Calculated properties

Crystal & Symmetry & Method & Result \\
\hline
ZnSb2 & Pbca & Boltzmann equation in r2SCAN & fraction of the phonon thermal conductivity carried by interband tunneling at room temperature (r2SCAN BTE) 2.60 %; max-to-min anisotropy ratio of the phonon thermal conductivity at room temperature from r²SCAN BTE calculations 1.66; κ$_{lat}$ along the lowest-conductivity axis (T = 300 K, BTE, r²SCAN) 5.03 W/mK; r2SCAN BTE mode-averaged phonon linewidth normalized by frequency at room temperature 0.91 %; direction-averaged lattice contribution to the thermal conductivity at room temperature from Boltzmann transport theory at the r2SCAN level 6.45 W/mK \\
LiNbO3-type SnZnO$_{3}$ & - & Boltzmann equation in r2SCAN & fraction of the phonon thermal conductivity carried by interband tunneling at room temperature (r2SCAN BTE) 5.09 %; max-to-min anisotropy ratio of the phonon thermal conductivity at room temperature from r²SCAN BTE calculations 1.14; κ$_{lat}$ along the lowest-conductivity axis (T = 300 K, BTE, r²SCAN) 7.70 W/mK; r2SCAN BTE mode-averaged phonon linewidth normalized by frequency at room temperature 2.31 %; isotropic average of the lattice thermal conductivity at room temperature at the r2SCAN level 8.06 W/mK \\
Ga$_{3}$In$_{2}$O$_{6}$N & P3m1, no. 156 & Boltzmann equation in r2SCAN & fraction of the phonon thermal conductivity carried by interband tunneling at room temperature (r2SCAN BTE) 2.37 %; max-to-min anisotropy ratio of the phonon thermal conductivity at room temperature from r²SCAN BTE calculations 1.66; κ$_{lat}$ along the lowest-conductivity axis (T = 300 K, BTE, r²SCAN) 13.31 W/mK; r2SCAN BTE mode-averaged phonon linewidth normalized by frequency at room temperature 1.37 %; isotropic average of the lattice thermal conductivity at room temperature at the r2SCAN level 19.1 W/mK \\
VGa$_{3}$O$_{7}$ & R3m, no. 160 & Boltzmann equation in r2SCAN & fraction of the phonon thermal conductivity carried by interband tunneling at room temperature (r2SCAN BTE) 11.28 %; max-to-min anisotropy ratio of the phonon thermal conductivity at room temperature from r²SCAN BTE calculations 1.08; lattice thermal conductivity along the least conductive direction at room temperature (r2SCAN) 3.90 W/mK; r2SCAN BTE mode-averaged phonon linewidth normalized by frequency at room temperature 3.89 %; direction-averaged lattice contribution to the thermal conductivity at room temperature from Boltzmann transport theory at the r2SCAN level 4.14 W/mK \\